formula, symmetry, case, method, remark, result
Sr5La, "P4/mmm, no. 123", -, PBEsol, -, ΔH_f 0.07 eV/atom
Co4Ga, "I4/m, no. 87", -, HSE06, -, calculated electronic band gap 0.00 eV
WGe2, "P6222, no. 180", -, r2SCAN, -, elastic constant C33 376.4 GPa; elastic constant C44 105.2 GPa; ν_VRH 0.258; polycrystalline longitudinal sound velocity 5.255 km/s; polycrystalline shear wave velocity 3.003 km/s; Θ_D (elastic) 402.2 K
MgCo2BiO6, "R3, no. 146", at 16 GPa, PBEsol, -, average DOS within approximately ±0.2 eV of the Fermi level 0.367 states/eV per atom
C5H10CdN4O4S2, "P212121, no. 19", at 6 GPa, HSE06+D3(BJ), -, volume 9.1 Å³/atom
As2S3, "P-1, no. 2", +1% uniaxial strain along [010], r2SCAN+D3(BJ), -, hole eff. mass (directional harmonic avg.) 1.387 mₑ; E_strained − E_unstrained 0.122 meV/atom; longitudinal stress in uniaxial tension (+) or compression (−) 0.224 GPa
V2MoO6, "P-31m, no. 162", -, WC, doubtful: it includes the strain energy of another functional's geometry, ΔH_f -2.36 eV/atom
NbV2Pb6, "C222, no. 21", -, LDA, -, average DOS within approximately ±0.2 eV of the Fermi level 0.852 states/eV per atom; spin polarisation of the electronic states near the Fermi level 12.18 %; largest atomic spin magnetic moment 2.289 μB
YGaI2Cl2, "P-1, no. 2", -2% biaxial strain in the (001) plane, r2SCAN, -, hole eff. mass (directional harmonic avg.) 0.734 mₑ
Fe4Ir8In3Ga, "Pm-3m, no. 221", -, PBEsol, -, ΔH_f 0.00 eV/atom
Li3CrO3H3, "R3, no. 146", -, DD-RSH-CAM, -, calculated smallest direct gap 4.140 eV
VWS3Se, "P3m1, no. 156", -, MS-PBEl, -, average DOS within approximately ±0.4 eV of the Fermi level 0.188 states/eV per atom; spin polarisation of the electronic states near the Fermi level -41.95 %; largest atomic spin magnetic moment 0.998 μB
Sr2Ti2Sb2OF2, I4/mmm, +0.75% biaxial strain in the (001) plane, PBEsol, without LO-TO splitting, highest-frequency Γ mode without LO–TO splitting 472 cm^-1
In2Al5P3As4, "R3m, no. 160", at 3 GPa, MACE-MPA-0+D3(BJ) (machine-learned potential), -, volume 22.4 Å³/atom
FeCo2Ni2, "R3m, no. 160", "+1.5% biaxial strain in the (0001) plane, other dimensions held", MEAM (force field), -, E_strained − E_unstrained 7.055 meV/atom; average in-plane stress (σ_xx + σ_yy)/2 (tensile > 0) 6.473 GPa
RbCuCrTe2, "I-4m2, no. 119", -, HSE06, -, calculated electronic band gap 0.00 eV
HfNi4Cd, F-43m, -, SevenNet-l3i5 (machine-learned potential), -, polycrystalline shear modulus in the Voigt-Reuss-Hill approximation 54.98 GPa; VRH Young's modulus 150.8 GPa; elastic constant C11 252.0 GPa; elastic constant C12 166.7 GPa; elastic constant C44 65.16 GPa; ν_VRH 0.371
Au2AlF5, "Immm, no. 71", -, PBEsol, -, ρ 8.172 g cm⁻³; mean nearest-neighbour distance 1.980 Å; unit cell dimension a 3.669 Å; lattice parameter b 5.846 Å; average Au-site bond length (6 nearest neighbors) 2.510 Å
HfZrSn2As2, P4mm, -, r2SCAN, -, volume 21.6 Å³/atom
MnBPb, "P21/m, no. 11", -, PET-OMat-S (machine-learned potential), -, volume 16.8 Å³/atom
CoAu3Ni3, "Imm2, no. 44", -, PBEsol, -, total magnetic moment per atom 0.44 μ_B/atom
MgHgBeS3, P3m1, -, LDA, -, ΔH_f -0.88 eV/atom
W3Si2, "P4/mbm, no. 127", -, r2SCAN, -, elastic constant C33 350.2 GPa; elastic constant C44 169.6 GPa; ν_VRH 0.338; polycrystalline longitudinal sound velocity 5.330 km/s; polycrystalline shear wave velocity 2.636 km/s; Θ_D (elastic) 363.2 K
Sc4S4TeSe, C2/m, -, rev-vdW-DF2, -, ΔH_f -1.80 eV/atom
Cs2NiF5, "P4/mmm, no. 123", -, r2SCAN, -, unit cell dimension a 6.381 Å; c 4.096 Å; ρ 4.177 g cm⁻³; mean nearest-neighbour distance 2.159 Å
C2MgN2Se2, P21/c, at 1.5 GPa, HSE12s, -, calculated smallest direct gap 4.083 eV
AmOBr, -, "2D sheet, +1.5% biaxial strain in its plane", r2SCAN, doubtful, WF 5.75 eV
Ba3SrPd4Te4, C2, "+1.5% biaxial strain in the (010) plane, other dimensions held", HSE06, -, calculated electronic band gap 0.77 eV
AuNiF6, "P-3, no. 147", -, MS0, -, total magnetic moment per atom 0.13 μ_B/atom
Ga6P4SbAs, "C222, no. 21", -, PET-OMAD-S (machine-learned potential), -, ΔH_f -0.31 eV/atom
RbAg3I6, Cmmm, -, LDA, -, calculated electronic band gap 0.00 eV
Fe4Pt3Mn, "Pmmm, no. 47", -, PBEsol, -, polycrystalline longitudinal sound velocity 4.524 km/s; polycrystalline shear wave velocity 2.313 km/s; Θ_D (elastic) 326.9 K